First-principles data

At the rev-vdW-DF2 level, the reaction TiI4* + H* → TiI3* + HI* on Al-terminated Al3Ti(110) (remark: this method missed its lab check; probably too high; only an estimate, as no saddle converged) shows an activation barrier from reactants adsorbed at infinite separation of 1.73 eV. At the r²SCAN+rVV10//rev-vdW-DF2 level, the reaction Ru(C6H6)* + O* → Ru(cyclo[CCHCHCHCHCH])* + OH* on Ru(10-15) (remark: the same calculation in rev-vdW-DF2 missed its lab check) shows an activation barrier from reactants adsorbed at infinite separation of 1.82 eV. At the r²SCAN+rVV10//rev-vdW-DF2 level, the step in which adsorbed CH₃ and adsorbed O react to give adsorbed CH₂ and adsorbed OH on Mo(321) (remark: the same calculation in rev-vdW-DF2 missed its lab check) shows an activation barrier from reactants adsorbed at infinite separation of 1.50 eV. At the r²SCAN+rVV10//rev-vdW-DF2 level, the reaction Cu(iPr-amd)* + H* → Cu* + HiPr-amd* on Al-terminated θ-CuAl2(001) (HiPr-amd: N,N'-diisopropylacetamidine, iPr-amd: N,N'-diisopropylacetamidinate) (remark: the same calculation in rev-vdW-DF2 missed its lab check; the saddle is only one stage's, and another may be higher; DFT didn't follow the whole path) shows an activation barrier from reactants adsorbed at infinite separation of 1.38 eV. According to r²SCAN+rVV10//rev-vdW-DF2, the Langmuir–Hinshelwood step SiCl(a) + H(a) → HCl(a) + Si(a) on the Ni-terminated (100) face of delta-phase Ni₂Si (cell edges ordered b < a < c) (remark: the same calculation in rev-vdW-DF2 missed its lab check) has an activation barrier from reactants adsorbed at infinite separation of 1.33 eV. According to rev-vdW-DF2, Al(C₂H₅)₂* + TaBr₅* → Al(C₂H₅)₂Br* + TaBr₄* on Al₃Ta(110) (Al termination) (remark: this method missed its lab check; a lower minimum lies just before the saddle; the top lies below the separated reactants or products) has an activation barrier from reactants adsorbed at infinite separation of -0.10 eV. According to rev-vdW-DF2, the ligand-elimination step Rh(CH₂CHCHCH₂)* + O* → Rh* + CH₂CHCHCH₂O* on Rh(111) (remark: this method missed its lab check; the saddle is only one stage's, and another may be higher; DFT didn't follow the whole path) has an activation barrier from reactants adsorbed at infinite separation of 1.53 eV. According to optB88-vdW//rev-vdW-DF2, the surface reaction SiH₄_ads + Br_ads → SiH₃_ads + HBr_ads on Si-terminated Mo₃Si(110) (remark: the same calculation in rev-vdW-DF2 missed its lab check) has an activation barrier from reactants adsorbed at infinite separation of 1.40 eV.